Crystal & Space group & Functional & Shear modulus [GPa] & Young's modulus [GPa] \\
\hline
As2TeO8 & P21/c & r²SCAN+rVV10 & 79 & 187 \\
CdCs4Ga12P4Sb6 & I-43m & r2SCAN & 41 & 98 \\
Be3Gd2O12W2 & I41/acd & r2SCAN & 94 & 237 \\
MgO6Os2 & C2/m & r2SCAN & 89 & 223 \\